PBEsol predicts that Nb$_{2}$SrBa$_{3}$O$_{9}$ (space group P-3m1) (+2.4% (0001) biaxial strain) has an elastic strain energy of 9.784 meV/atom and a mean in-plane stress (negative in compression) of 4.106 GPa.
r2SCAN+D3(BJ) predicts that Ti2V3C4 (space group C2/m) (at 8 GPa) has a volume of 9.8 Å^3/atom.
r2SCAN-L predicts that Ga$_{6}$AuLa (space group P4/mmm) has a volume of 19.9 Å^3/atom.
r2SCAN predicts that Sn$_{2}$HgMgP$_{4}$ (space group I-4) has a crystallographic density D$_{x}$ of 4.827 g/cm3, a mean distance to the closest neighbouring atom of 2.531 Å, a lattice parameter a of 5.910 Å, a length of lattice vector c of 11.55 Å and a mean bond length at the P site for 4-fold coordination of 2.540 Å.